Within binary-encounter-Bethe (BEB) theory on G0W0 levels//ωB97X-D3(BJ), gaseous Be(OH)2 (name: dihydroxoberyllium) (remark: not checked against measurements) is found to have a Maxwellian electron-impact ionization rate coefficient at T_e = 2 eV of 6.4e-17 m³/s, a Maxwellian electron-impact ionization rate coefficient at T_e = 3 eV of 7e-16 m³/s, a Maxwellian electron-impact ionization rate coefficient at T_e = 5 eV of 5.6e-15 m³/s and a Maxwellian electron-impact ionization rate coefficient at T_e = 10 eV of 3.3e-14 m³/s.
The band of the Si-O stretch of O bonded to Mg and Si (the higher in wavenumber of 2 such; one mode per cell) at the reacting site before the step Mg-O-H* + Hf(NMe2)4 → Mg-O-Hf(NMe2)3* + HNMe2 (earlier: MgCp2 binds at O-H and loses Cp as CpH, then H2O replaces the grafted group's Cp with OH, releasing CpH) on α-cristobalite SiO2(101) with 4.9 single silanols per nm² (1.6 nm² cell) was studied in r2SCAN+rVV10 (remark: not checked against measurements; other bonds also changed, which the equation doesn't show), where its IR intensity per cell with the field normal to the surface equals 220 km/mol.
Si–O bond hydrolysis of Si(OH)2F-OH in water (neat H₂O, associative path, 3 added explicit H₂O) was studied in ωB97M-V/C-PCM//B3LYP-D4 (remark: this method missed its lab check; the change with temperature is unreliable), where its log10 of the Eyring rate constant per bond (s⁻¹) in pure water at 80 °C equals 1.4 and its log10 of the Eyring rate constant per bond (s⁻¹) in pure water at 160 °C equals 1.7.
A substitutional vanadium impurity at the silicon site neighboring fluorine at an interstitial site in 4H-SiC in P63mc (4H polytype, charge -2, spin 1, on the hexagonal site of Si, about Cs symmetry, nucleus: V with 1 F at 1.92 Å and 4 C at 2.03 to 2.09 Å, part of the defect and with the most spin) was studied in DFT-HSE06 (remark: not checked against measurements), where its eQV_zz/h (⁵¹V) equals 9.32 MHz and its nuclear quadrupole coupling asymmetry η equals 0.00.
Within PBEsol ΔSCF on HSE06 geometries, a Si atom (bonded to 4 Si at 2.37 to 2.43 Å; 2.9 Å from the defect's centre; 2.1 Å into the Si from the interface) at interstitial H (charge -1; 1.0 Å into the Si from the interface) in a stack of Si(001)–Si4O5N2 interface (remark: atoms' shifts narrowly missed their lab check; one small model of the interface; a bond of the stack has broken; the frozen core made Si's shifts 12% too large in test molecules) is found to have a Si 2p binding energy shift with respect to the average in the interior of defect-free silicon of -0.37 eV, an initial-state contribution to the Si 2p core-level shift relative to the mean line position inside the defect-free Si of -0.36 eV and a total minus initial-state Si 2p binding energy shift, both relative to the interior average of the defect-free Si of -0.01 eV.
Within DFT-HSE06, Be_i diffusion in rutile GeO2 (path: the lowest for long-range travel along one line, charge +2) (remark: not checked against measurements) is found to have a migration energy ΔE_m of 0.64 eV, a migration volume (positive if pressure raises the barrier) of 0.8 Å3, a ∂E_m/∂ε_biax in the (001) plane, tensile strain positive of -58 meV/%, a minimum strain derivative of the migration barrier over orientations, uniaxial stress along [100] (tensile strain positive) of -25 meV/% and an upper limit over orientations of the slope of hopping barrier versus tensile strain, uniaxial loading along [100] of -6 meV/%.
Within r2SCAN on HSE06 geometries, a tin–vacancy defect pair (Sn_Ga–Va_Ga) in zinc-blende GaAs (charge -1, spin 1/2, about C1 symmetry, nucleus: As with 4 Ga at 2.45 to 2.48 Å, 4.09 Å from the atom with the most spin) (remark: probably depends on the cell's size; sensitive to the k-mesh; the isotropic part lacks core polarization; in a test radical the isotropic part was over 25% off the all-electron value) is found to have a ⁷⁵As isotropic hyperfine coupling constant a_iso of 21.1 MHz and an axial hyperfine interaction parameter b for ⁷⁵As (where A∥ = a + 2b) of 18.0 MHz.
An ordered monolayer of the carboxylic acid C12H25NO2 (R-COOH → RCOO* + ½ H2, R = 11-aminoundecyl) on bare RuAl(110) (3.19 molecules per nm², 2 per cell) was studied in rev-vdW-DF2 (remark: this kind of calculation missed its lab check; r2SCAN+rVV10's magnetism here may be an artefact), where its monolayer thickness d between the uppermost atoms of the uncoated substrate and of the molecules, neglecting H equals 10.9 Å.
Within rev-vdW-DF2, C2H5/Ru(0001) with 2.5 acac nm⁻² preadsorbed (1.59 nm² cell, acac: acetylacetonate) (remark: this method missed its lab check on clean surfaces; the clean surface's cell may differ in width) is found to have an adsorption energy relative to that on the clean surface (positive = destabilized) of 0.39 eV.
Within r2SCAN+rVV10//rev-vdW-DF2, Ir(acac)(CO)2 adsorbed on Ir(111) precovered with 5.0 C2H5 per nm² (1.61 nm² cell, acac: acetylacetonate) (remark: the same calculation in rev-vdW-DF2 missed its lab check on clean surfaces) is found to have an E_ad (negative = bound) of -2.03 eV and an adsorption energy relative to that on the clean surface (positive = destabilized) of 1.53 eV.
Sn_i in amorphous Si2N2O (defect charge +2, energetically preferred site of each cell, arithmetic mean over cells) was studied in DFT-r2SCAN (remark: this method missed its lab check; a learned potential made the glass; the guest binds to a flaw of the glass in some cells), where its distance from Sn to its nearest neighbor equals 2.14 Å.
One impact of a neutral 15 eV Ar atom on uncovered GaN(10-10) substrate (normally incident, impact parameters 1.79 Å (N, at the top) and 1.80 Å (Ga, 0.3 Å below the top), 0 K, depth zero at the highest host atom, positive inward, negative outward) was studied in r2SCAN molecular dynamics (remark: one trajectory, not a mean), where its increase in potential energy at t = 1.3 fs equals -0.04 eV, its increase in potential energy at t = 8.9 fs equals -0.02 eV, its increase in potential energy at t = 16.5 fs equals 0.40 eV, its increase in potential energy at t = 24.2 fs equals 2.28 eV, its increase in potential energy at t = 34.2 fs equals 8.06 eV and its increase in potential energy at t = 38.1 fs equals 10.07 eV.
The reaction CH3* + H* → CH4(g) (recombinative desorption) at two bonded surface atoms (In-CH3 and N-H) on otherwise uncovered (10-10) surface of InN (1.61 nm² supercell) was studied in RPBE//r2SCAN+rVV10 (remark: not checked against measurements), where its energy of reaction to the separated products equals 1.11 eV, its ΔE_r to the adsorbed product state, prior to desorption equals 1.21 eV and its desorption energy of the gaseous product equals -0.10 eV.
Within HSE06+rVV10 on r2SCAN+rVV10 geometries, Zr adatom on a free-standing 1H-MoTe2 monolayer containing a single top-layer Te vacancy (landing site when arriving from above, periodic 62-atom sheet) is found to have an ε_HOMO relative to E_vac on the atom's side of -5.02 eV and an E_LUMO vs. vacuum level on the side with the atom of -3.62 eV.
Within r2SCAN+rVV10, the reaction O-H* + GaMe3 → O-GaMe2* + CH4 (first ligand exchange) on anatase TiO2(001) with a terminal hydroxyl coverage of 4.7 OH/nm² (1.28 nm² supercell) is found to have a bond distance of the new Ga-O bond in the product state of 1.87 Å.
Within PBEsol on r2SCAN+rVV10 geometries, La dopant on the Hf site at the 180° (010) domain wall in orthorhombic Pca2_1 HfO2 (in-register polar layers, tetragonal pattern unchanged, biaxial strain +1% normal to the polar axis, defect charge -1, non-polar parent-cell position (0, 0, 0), 1 defect/53 Å² of wall, oxygen not leaving its cation tetrahedron as the wall moves) (remark: not checked against measurements) is found to have a ΔE‡ for motion of the undefected domain wall, same area of wall of 0.288 eV.
the aqueous reaction with reactants S(O)2(OH)(OOH) and Si2H6 and products H2SO4 and SiH2(OH)(SiH3) (1 M undissociated species in pure water, implicit solvent only) was studied in LC-ωPBE-D3(BJ)/SMD//B3LYP-D4 (remark: checked against only a few measurements), where its ΔG_rxn at 25 °C equals -432.3 kJ/mol.
Within RPBE//rev-vdW-DF2, CH3OH adsorbed on Mo(321) precovered with 3.0 (CH3)3CN per nm² (1.67 nm² cell) (remark: the same calculation in rev-vdW-DF2 missed its lab check on clean surfaces; the layer has a lower arrangement that the search missed; the search may have missed a lower arrangement of the layer) is found to have an E_ad (negative = bound) of 0.01 eV.
Within DFT-HSE06, N on O's site near the interface of amorphous HfO2 on amorphous InGaZn4O7 (0.2 Å into the amorphous InGaZn4O7 from interface 2, at a site bonded to 2 Hf + 1 Zn) (remark: one site in one model; a metastable level; the glass itself may hold the carrier; this method missed its lab check; includes rebonding) is found to have a vertical CTL (+1 → +2) referenced to the VBM of a-InGaZn4O7 of 0.51 eV, a relaxation energy after the vertical transition from charge +1 to +2 of 1.60 eV and a total mass-weighted displacement, +2/+1 of 13.3 amu^½ Å.
Within DFT-r2SCAN, an O atom (bonded to 2 In and 1 Ga; 2.67 Å from the defect) at an O vacancy with two H 2.1 and 4.1 Å away (charge +2; as one H on metal and a hydroxyl; the missing O was bonded to 1 In and 2 Ga; the metals nearest to the vacant site are Ga at 2.4 Å, In at 2.5 Å, Ga at 2.6 Å, In at 3.2 Å and In at 3.3 Å) in amorphous indium gallium zinc oxide with an atomic ratio of In:Ga:Zn = 3:2:1 (remark: such values missed their lab check; a learned potential made the glass) is found to have a C_Q(¹⁷O) of 5.68 MHz and an asymmetry parameter of the nuclear quadrupole interaction of 0.57.
Within r2SCAN on r2SCAN+rVV10 geometries, a Ti atom (in Cl3Ti; bonded to 3 Cl, and to 2 O of the surface) of the adsorbed product of the step TiCl3* → TiCl2* + Cl* (earlier: TiCl4 dissociates at its bond to Cl) on HfO2(-111) (monoclinic, clean surface) (coverage 0.76 × 10¹⁴ cm⁻²) (remark: the product may have lower forms; less sure, as electrons probably drifted into a level that the hole pulls down) is found to have a final-state partial charge on Ti from Bader analysis, including the charge of the core hole of 1.87 e and a change in adsorbate Bader electron population from the ground state to the core-hole state (overestimates electron transfer) of 0.70.
Within HSE06 ΔSCF on r2SCAN+rVV10 geometries, an O atom (bonded to C; O-C 1.14 Å; one of 3 alike) of intact adsorbed Mo(CO)6 on clean β-Ga2O3(010) slab (coverage 0.73 × 10¹⁴ cm⁻²) (remark: its lab check passed, but had no case like this; the surface is metastable, as it has a lower form) is found to have an O 1s core ionization energy (relative to the vacuum level of the surface with no adsorbate, calibrated using one experimental peak) of 539.69 eV and an O 1s binding energy shift relative to the substrate peak of 3.40 eV.
Within r2SCAN on PBEsol geometries, Mo72Si18O10 in the amorphous state (formed by rapid cooling of the melt) (remark: a learned potential made the glass) is found to have a rough relative contribution of molybdenum to the PDOS at the Fermi level of 97 %, a rough relative contribution of silicon to the PDOS at the Fermi level of 2 % and a rough relative contribution of oxygen to the PDOS at the Fermi level of 2 %.
A surface Ni atom (bonded to 5 Si, and to I and Ti of the adsorbate; level with the adsorbate-free surface's top heavy atom) beside intact adsorbed TiI4 on bare NiSi(010), in the setting Pnma, whose b is the shortest axis (coverage 0.89 per nm²) was studied in r2SCAN ΔSCF on r2SCAN+rVV10 geometries (remark: its lab check passed, but had no case like this; the thin slab distorts; the surface is metastable, as it has a lower form; partly dissociated, with a bond stretched by over 18%; its calibration, in a metal, may not carry over; at best metastable, as a reacted form is lower), where its Ni 2p3/2 core-level binding energy (CLBE, Fermi-level reference, aligned to one measured peak) equals 852.71 eV.
A Zn atom (bonded to 4 O and 1 H; to 5 O without the defect; 1.76 Å from the defect) at an O vacancy holding one H (charge +1; as H on metal; the missing O was bonded to 1 In, 1 Ga and 2 Zn; nearest metals Zn at 1.8 Å, Zn at 1.9 Å, In at 2.2 Å, Ga at 2.3 Å and Zn at 3.4 Å) in amorphous indium gallium zinc oxide with an atomic ratio of In:Ga:Zn = 2:1:3 was studied in HSE06 on r2SCAN geometries (remark: such values missed their lab check; a learned potential made the glass), where its C_Q (e²qQ/h) of ⁶⁷Zn equals -15.2 MHz.
Within DFT-r2SCAN, titanium at an interstitial site (Ti_i) in ZrHfO4 in P-1 (ordered phase of the alloy) (remark: the spin is unsure; a lower state may be missing) is found to have a number of unpaired spins in charge state -1 of 1 and a number of unpaired spins in charge state -2 of 0.0.
A phosphorus–hydrogen defect pair (P_Si–H_i) in hafnon (HfSiO4) (charge 0, atom: P with 1 H at 1.39 Å and 4 O at 1.61 to 1.67 Å, part of the defect) was studied in PBEsol ΔSCF on r2SCAN geometries (remark: such values missed their lab check, which had only other elements), where its P 2p core-level binding energy shift relative to substitutional P on the Si site in charge state +1 equals -1.40 eV.
Within rev-vdW-DF2, CH3NNH* dissociation to CH3NN* + H* at the (111) surface of platinum (remark: not checked against measurements) is found to have an energy change of the surface reaction, each species adsorbed on its own of -0.27 eV.
The etch step (*Ge)SiH2F + HCl(g) → *GeH + SiH2ClF(g) (HCl breaking the last Si-Ge back bond) on (111)-oriented germanium in which every top surface atom carries one H atom (cell area 1.25 nm²) was studied in r2SCAN+rVV10 (remark: this method missed its lab check on barriers), where its ΔE‡ relative to the adsorbed reactants equals 1.11 eV, its saddle-point energy relative to the separated-reactant asymptote equals 0.89 eV, its E_a,rev (from adsorbed products) equals 1.77 eV and its overall E_a (max. rise from any state to a later one, incl. desorption) equals 1.11 eV.
Within ωB97M-V//r2SCAN+rVV10, the ligand transfer F* + HCOOH → HCOO* + HF, which hands HCOO to a top Zr atom (originally bonded to 6 F) on (-111) face of β-ZrF4 (1.80 nm² supercell) (remark: r2SCAN+rVV10 missed its lab check on barriers; the barrier may be largely the molecule's release from another site; the product has a lower form; the saddle may be that of another motion) is found to have an overall activation barrier including product desorption (maximum energy increase from any state to a subsequent one) of 1.87 eV.
A Zn atom (bonded to 4 O; to 5 O without the defect; 2.79 Å from the defect) at interstitial H (charge +1; as a hydroxyl; nearest metals Zn at 2.4 Å, Zn at 2.4 Å, Zn at 2.5 Å, Zn at 2.6 Å and Zn at 2.8 Å) in amorphous gallium zinc oxide with an atomic Ga:Zn ratio of 1:5 was studied in HSE06 on r2SCAN geometries (remark: such values missed their lab check; a learned potential made the glass; includes a lasting rearrangement of the glass), where its C_Q (e²qQ/h) of ⁶⁷Zn equals 27.8 MHz.
S-covered TiN(100) at a coverage of 1.4 S atoms/nm², starting from the clean surface (0.71 nm² supercell) was studied in r2SCAN+rVV10 (remark: a rebuilt layer, which a real surface needn't reach; from a provisional projection), where its pre-modification mean ICOHP of the back bonds to N that survive, at surface Ti that becomes bonded to 1 added S equals -3.38 eV and its final-state average ICOHP of the unbroken back bonds to N of surface Ti atoms having 1 added S neighbors equals -2.92 eV.